DFT results

Ga5AlP5As (P3m1, No. 156); r²SCAN; E_f -0.53 eV per atom
K2SrMg2S4 (C2/m, No. 12); HSE06; E_f -1.63 eV per atom
Ta3Ga (Pm-3n, No. 223); LDA; E_f -0.11 eV per atom
Hf2MoIn (P4/mmm, No. 123); HSE06; E_f -0.27 eV per atom
Be3CdS2Se2 (R3m, No. 160); PBEsol; E_f -0.76 eV per atom
NbVC (P4/nmm, No. 129); mBEEF; E_f -0.50 eV per atom
Rb2H2S (C2/c, No. 15); LDA; E_f -0.76 eV per atom
Zr2SSe2Te (P3m1, No. 156); r2SCAN+rVV10 (remark: doubtful: it includes the strain energy of another functional's geometry); E_f -1.51 eV per atom